Calculated properties

According to DFT-PBEsol, HfSiC2 [#186] has a lowest optical phonon at the zone centre (negative if imaginary) of 44.44 cm⁻¹.